Calculated properties

* NiAs2O4 (P42/mbc), neutral O vacancy (next to 2 As and 1 Ni), 28-atom cell: WC net spin magnetization integrated over the cell 8 Bohr magnetons, max. atomic spin moment ms 1.576 Bohr magnetons
* LaNdH₆ (R-3m, #166), Y_{Nd} center, site fraction 1/4: PBE net spin magnetization integrated over the cell 9.35 Bohr magnetons, max. atomic spin moment ms 2.956 Bohr magnetons
* Li₂TaSbO₆ (R-3, #148), neutral V_{Ta} center, calculated in a cell of 40 atoms: PBE net spin magnetization integrated over the cell 5.002 Bohr magnetons, max. atomic spin moment ms 0.476 Bohr magnetons
* B3 MgSe, I_{Se} center, 12.5% I-doped: r2SCAN net spin magnetization integrated over the cell 0.969 Bohr magnetons, max. atomic spin moment ms 0.028 Bohr magnetons
* KIF₄ (Fmmm, #69), Se_{I} center, site fraction 1/4: PBEsol net spin magnetization integrated over the cell 1 Bohr magnetons, max. atomic spin moment ms 0.366 Bohr magnetons
* α-Si₃N₄, Bi_{Si} center (site 2 of 2), site fraction 1/12: r²SCAN+D3(BJ) (remark: doubtful) net spin magnetization integrated over the cell 1.001 Bohr magnetons
* GaAl3B2N6 (Cm), neutral B vacancy (site 2 of 2), 36-atom cell: PBE net spin magnetization integrated over the cell 1 Bohr magnetons, max. atomic spin moment ms 0.169 Bohr magnetons
* Ge₃N₄ (I-43d, #220), Ga_{Ge} center, site fraction 1/12: PBE net spin magnetization integrated over the cell 0.999 Bohr magnetons, max. atomic spin moment ms 0.067 Bohr magnetons
* CaCdSi₂O₆ (C2/c, #15), neutral V_{Cd} center, calculated in a cell of 40 atoms: LDA (remark: doubtful: the moment doesn't fit the electron count, so bands are partly filled on this k-mesh) net spin magnetization integrated over the cell 0.969 Bohr magnetons, max. atomic spin moment ms 0.205 Bohr magnetons
* ZrSnS₃Se (P3m1, #156), Sb_{Sn} center, site fraction 1/4: PBE+D3(BJ) (remark: doubtful) net spin magnetization integrated over the cell 0.089 Bohr magnetons, max. atomic spin moment ms 0.014 Bohr magnetons
* thenardite (Na₂SO₄) (Fddd, #70), Cl_{O} center, site fraction 1/16: PBEsol net spin magnetization integrated over the cell 1 Bohr magnetons, max. atomic spin moment ms 0.147 Bohr magnetons
* Na₂Li₂TeSe (R3m, #160), Zn_{Na} center (next to 6 Li, 1 Se and 3 Te), 12.5% Zn-doped: PBE (remark: doubtful) net spin magnetization integrated over the cell 0.038 Bohr magnetons, max. atomic spin moment ms 0.018 Bohr magnetons
* CsLiTeO₄ (I-4, #82), Ta_{Te} center, site fraction 1/4: PBEsol (remark: doubtful) net spin magnetization integrated over the cell 0.000 Bohr magnetons, max. atomic spin moment ms 0.000 Bohr magnetons
* La₂Sn₂O₇ (Fd-3m, #227), neutral V_{O} center (next to 4 La), calculated in a cell of 44 atoms: PBE (remark: doubtful) net spin magnetization integrated over the cell 0.107 Bohr magnetons, max. atomic spin moment ms 0.012 Bohr magnetons
* Ni20B6Sn3 (Fm-3m), Fe substituting for Ni (3-fold site), 1 in 20: r2SCAN (remark: doubtful: the moment doesn't fit the electron count, so bands are partly filled on this k-mesh) net spin magnetization integrated over the cell 2.891 Bohr magnetons, max. atomic spin moment ms 2.303 Bohr magnetons
* 3C-AlN, S_{N} center, site fraction 1/27: r2SCAN (remark: doubtful) net spin magnetization integrated over the cell 0.333 Bohr magnetons, max. atomic spin moment ms 0.002 Bohr magnetons